* SnV₃C₂ in No. 194: hybrid DFT (HSE06) single-crystal elastic constant C33 351.3 GPa, single-crystal elastic constant C44 72.10 GPa, Voigt-Reuss-Hill Poisson ratio ν_VRH 0.300, longitudinal wave velocity of the polycrystalline aggregate 6.798 km s⁻¹, speed of sound (shear waves, polycrystal) 3.634 km s⁻¹, θD from the mean sound velocity 534.8 K